Co5B2P(1 1 2) slab in I4/mcm | r2SCAN meta-GGA | specific surface energy: 1.95 J/m^2
SrSi6N8 in Imm2, (110) surface | r2SCAN meta-GGA (remark: may be polar) | specific surface energy: 2.54 J/m^2
Nb2Ta2C3(1 0 1) slab in C2/m | r2SCAN meta-GGA | specific surface energy: 2.24 J/m^2
Sr2Sn in Pnma, (210) surface | r2SCAN meta-GGA | specific surface energy: 0.62 J/m^2
Ba3BO3As(10-12) slab in P63/mmc | r2SCAN meta-GGA | specific surface energy: 0.68 J/m^2
K2Te3O7(0 1 -2) slab in P-1 | r2SCAN meta-GGA | specific surface energy: 0.19 J/m^2
Al5NiFe(1 1 0) slab in Cmcm, nonmagnetic calculation | r2SCAN meta-GGA | specific surface energy: 1.71 J/m^2
In3CdLi4(3 2 1) slab in Im-3m | r2SCAN+rVV10 | specific surface energy: 0.82 J/m^2
CdCu2PbTe3S(0 1 0) slab in Cm | r2SCAN+rVV10 | specific surface energy: 0.40 J/m^2
SrLiAs(0 0 1) slab in Pnma | r2SCAN meta-GGA | specific surface energy: 0.74 J/m^2
Ga2Cd3Te6(1 0 0) slab in C2 | r2SCAN meta-GGA | specific surface energy: 0.31 J/m^2
Zr2NiP in P21/m, (100) surface, no spin | r2SCAN meta-GGA | specific surface energy: 2.02 J/m^2
Ba2Sc2O5 in Ima2, (010) surface | r2SCAN meta-GGA | specific surface energy: 1.13 J/m^2
MoSn2O6(0 1 1) slab in P21/c | r2SCAN meta-GGA | specific surface energy: 0.54 J/m^2
CaCoSi2 in Cmcm, (110) surface, no spin | r2SCAN meta-GGA | specific surface energy: 1.17 J/m^2
HfTaFe4 in P-3m1, (10-11) surface | r2SCAN+rVV10 | specific surface energy: 3.10 J/m^2
HgMgSi2P4(1 1 0) slab in I-4 | r2SCAN meta-GGA | specific surface energy: 0.81 J/m^2
Ag2S3 in Fdd2, (131) surface | r2SCAN meta-GGA | specific surface energy: 0.24 J/m^2
HgReTi2(1 1 0) slab in Fm-3m | r2SCAN+rVV10 | specific surface energy: 2.16 J/m^2
alpha-Al2O3(10-17) slab | r2SCAN meta-GGA | specific surface energy: 2.20 J/m^2; vs expt.: Al2O3 (R-3c): mean surface energy 1 J/m² (from equilibrium with liquid nickel, sessile drop)
Al5As3S3(1 3 -3) slab in Cm | r2SCAN meta-GGA | specific surface energy: 0.82 J/m^2
NiAsO3(-1 1 1) slab in P1 | r2SCAN meta-GGA (remark: may be polar) | specific surface energy: 0.76 J/m^2
Sn2CdBeAs4(0 0 1) slab in I-42m | r2SCAN+rVV10 | specific surface energy: 0.87 J/m^2
Zn15Nd2Ge2(10-11) slab in R-3m | r2SCAN meta-GGA | specific surface energy: 1.01 J/m^2
PbAl2Te(0 0 1) slab in I-42d | r2SCAN+rVV10 (remark: may be polar) | specific surface energy: 0.79 J/m^2
In4Au3K(1 0 3) slab in P4/mmm | r2SCAN+rVV10 | specific surface energy: 0.74 J/m^2
MgPt3Ga3 in R3m, (01-15) surface | r2SCAN meta-GGA | specific surface energy: 0.96 J/m^2
Ga6Pd4Sr(21-30) slab in P-6m2 | r2SCAN meta-GGA | specific surface energy: 1.03 J/m^2
SnNb2C MAX phase(10-11) slab | r2SCAN meta-GGA | specific surface energy: 1.78 J/m^2
Fe3ZrSi2(0 0 1) slab in C2/m | r2SCAN meta-GGA | specific surface energy: 2.40 J/m^2
MnMgP2O7(2 0 -1) slab in C2 | r2SCAN+U | specific surface energy: 0.86 J/m^2
FeBi2NaO6(1 1 0) slab in P21 | r2SCAN+U | specific surface energy: 0.74 J/m^2